Simulation summary

Within HSE06 on r2SCAN geometries, an O atom (neighbours Zn at 1.92 Å (which has 3 O), Zn at 2.02 Å (4 O), Zn at 2.11 Å (4 O), In at 2.12 Å (5 O); 3.0 Å from the defect) at an O vacancy holding one H (charge +1; as H on metal; the missing O was bonded to 1 Ga and 2 Zn; nearest metals Ga at 1.8 Å, Zn at 2.1 Å, Zn at 2.8 Å, In at 3.1 Å and Ga at 3.7 Å) in low-density a-InGaZnO4 (ρ = 4.75 g/cm³) (remark: such values missed their lab check; a learned potential made the glass) is found to have a ¹⁷O quadrupole coupling C_Q (eQV_zz/h) of -1.82 MHz and an electric field gradient asymmetry parameter of 0.64.